| formula | symmetry | case | theory | remark | result |
|---|---|---|---|---|---|
| Al4N2PAs | R3m | neutral P-on-As antisite, 32-atom cell | LAK | - | N(E) within ~0.4 eV of EF 0.049 states/eV per atom |
| Cs2UI6 | #225 | - | HSE06 hybrid DFT | doubtful | N(E) within ~0.4 eV of EF 0.467 states/eV per atom; degree of spin polarisation around EF 100 % |
| epsilon-Ag3Sn | Pmmn | - | DFT (PBEsol) | - | N(E) within ~0.4 eV of EF 0.247 states/eV per atom |
| PdAuAg4 | #12 | - | HSE06 hybrid DFT | - | N(E) within ~0.4 eV of EF 0.236 states/eV per atom |
| NbMoS2Se2 | #25 | neutral hydrogen in an interstitial position, 24-atom cell | rVV10 | doubtful: the cell isn't fully relaxed | N(E) within ~0.4 eV of EF 0.439 states/eV per atom |
| pentamagnesium digallide (Mg5Ga2) | #15 | - | DFT-LDA | - | N(E) within ~0.4 eV of EF 0.333 states/eV per atom |
| Ta2Nb2VN5 | #187 | neutral vacancy on the niobium sublattice, 40-atom cell | DFT (PBEsol) | - | N(E) within ~0.4 eV of EF 0.244 states/eV per atom |
| Sc4ZrO | P-1 | neutral Zr interstitial, 36-atom cell | HSE06 hybrid DFT | - | N(E) within ~0.4 eV of EF 0.711 states/eV per atom |
| B2 TiRu | #221 | substitutional lanthanum impurity at the titanium site, 6.25% La | r2SCAN meta-GGA | - | N(E) within ~0.4 eV of EF 0.341 states/eV per atom |
| PtPd3Ga4 | #146 | - | DFT (PBEsol) | - | N(E) within ~0.4 eV of EF 0.259 states/eV per atom |
| Ti6O | C2/m | Pb substituting for Ti, 1 in 24 | HISS | - | N(E) within ~0.4 eV of EF 0.575 states/eV per atom |
| Zr5Sn3C | #193 | substitutional antimony impurity at the tin site, 1 in 12 | r2SCAN meta-GGA | - | N(E) within ~0.4 eV of EF 0.507 states/eV per atom |